ωB97M-V/SMD//B3LYP-D4 with no outer waters predicts that Co(H2PO4)2(H2O)4⁺ (aq) (octahedral, singlet, ligand bound by 2 phosphoryl O, protonated at phosphoryl O ×4; ligand, in any protonation state: phosphate) has an intrinsic atomic orbital partial charge on cobalt of 1.50 e, an IAO ligand charge q(H2PO4), mean per ligand of -0.62 e, an average IAO charge per water ligand of 0.18 e and a maximum hydrogen IAO charge of 0.453 e.